First-principles data

Task: estimate the r2SCAN + dilute-defect thermodynamics result for dinickel silicide (Pnma, #62) (0.2 at.% excess Ni) (remark: this method missed its lab check on diffusion in compounds).
Answer: effective activation energy for Ni vacancy-mediated diffusion along the a axis at 300 °C (formation + migration) 2.54 eV, total effective activation energy Q_a for diffusion parallel to the a axis by the Si antisite/vacancy defect pair at 300 °C, sum of formation and migration terms 5.67 eV, Q_eff (E_f + E_m) for diffusion via Ni interstitials, ∥ a, 300 °C 3.32 eV and Q_eff (E_f + E_m) for diffusion via Si interstitials, ∥ a, 300 °C 5.80 eV

Q: What does RPBE + dilute-defect thermodynamics give for Al3Ni (Pnma, #62) (0.2 at.% excess Ni) (remark: the same calculation in r2SCAN missed its lab check on diffusion in compounds; a lower path may exist)?
A: The E_a,eff for V_Ni-mediated diffusion along [001] at 300 °C (formation + migration) is 4.08 eV, the effective activation energy for diffusion along c via the Al antisite-vacancy pair at 300 °C (formation + migration) is 6.62 eV and the effective activation energy for diffusion along c via the Ni antisite-vacancy pair at 300 °C (formation + migration) is 1.99 eV.